DFT results

Lu2LaF3At6 [Cm] was studied in r2SCAN+D3(BJ) (remark: without LO-TO splitting), where its top zone-centre optical mode equals 277 cm^-1.

Within DFT (PBEsol), In2RbCsCl6 [Cm] is found to have a modulus of rigidity (Hill average) of 3.82 GPa, a Young's modulus E in the Hill approximation of 9.77 GPa, a Poisson's ratio (Hill) of 0.279, a polycrystalline P-wave velocity of 2.032 km/s and a polycrystalline transverse sound velocity of 1.125 km/s.

Ti3Ir2AuGa2Al [Amm2] was studied in hybrid DFT (HSE06), where its calculated E_g equals 0.0 eV.

TiCoSb [P4/nmm] was studied in hybrid DFT (HSE06), where its V/N equals 16 Å³ per atom.

Within r2SCAN+SOC, Pt6TiSi4 [P-6m2] is found to have a ΔH_f of -0.7 eV atom⁻¹.

Within DFT (PBEsol), hexagonal LiO [P63/mmc] (-1.5% uniaxial strain along [11-20]) is found to have an E(ε) − E(0) of 1.067 meV per atom and a uniaxial stress (+ tensile, − compressive) of -2.381 GPa.

Within DFT (r2SCAN), RhPt [P4/nmm] is found to have a (ρλ)_ab of 4.125 10⁻¹⁶ Ω m² and a ρλ product along [001] of 5.933 10⁻¹⁶ Ω m².

Within revTPSS, α-IrV [Cmmm] (-0.5% uniaxial strain along [100]) (remark: doubtful: the average over energy may be far from the value at the Fermi level itself, and can even change the other way) is found to have a N(E) within ~0.2 eV of E_F of 0.602 states/eV per atom.

Within DFT (r2SCAN), InBiO4 [Cmmm] (+1.5% biaxial strain in the (001) plane, other dimensions held) is found to have a wavenumber of the lowest-lying optical phonon at the Brillouin zone centre (negative if imaginary) of 97.46 cm^-1.

Within DFT (r2SCAN), CdLaSi [P6_3/mmc] is found to have a C33 of 93.25 GPa, a C44 of 48.61 GPa, a Poisson's ratio (Hill) of 0.228, a polycrystalline P-wave velocity of 4.676 km/s, a polycrystalline transverse sound velocity of 2.775 km/s and an elastic-constant Debye temperature T_D of 312.4 K.

HgAg2SiTe2Se2 [Pc] was studied in DFT (r2SCAN), where its average electron effective mass equals 0.12 mₑ.

Mg2Cd3Te5 [I-4m2] was studied in DFT (r2SCAN) (remark: without LO-TO splitting), where its top zone-centre optical mode equals 278 cm^-1.

Ta2CoRu5 [I4/mmm] was studied in hybrid DFT (HSE06) (remark: without LO-TO splitting), where its top zone-centre optical mode equals 252 cm^-1.

CaBaLi2Sb2 [P-3m1] was studied in PET-OMat-S (machine-learned potential), where its K_0 equals 33 GPa.

Al4Sc5La [P4/mmm] was studied in DFT (r2SCAN), where its ΔH_f equals -0.4 eV atom⁻¹.

BiMgRb [P4/nmm] was studied in WC, where its average electron effective mass equals 0.05 mₑ.